Simulation summary

Ru3Pt [Imm2], +3% shear strain between [100] and [010]
functional: WC
calculated band gap: 0.00 eV

AgCuF6 [R-3]
functional: vdW-DF3-opt2
calculated band gap: 0.00 eV

chalcopyrite CuBSe2 [I-42d], +1% biaxial strain in (100), no Poisson relaxation
functional: GLLB-SC
calculated band gap: 2.81 eV

Sr2Ag2PSb [P-6m2]
functional: HSE12
remark: doubtful
calculated band gap: 0.46 eV

PrNiSi [I4_1md]
functional: HISS
calculated band gap: 0.00 eV

W2MoSe4Te2 [P-6m2]
functional: vdW-DF-cx
calculated band gap: 0.68 eV

Cd2STe [R3m], R3m order with 25% unlike pairs
functional: DFT (PBEsol)
calculated band gap: 0.00 eV

ZnHfO3 [R-3], at 6 GPa
functional: mBJ
calculated band gap: 5.98 eV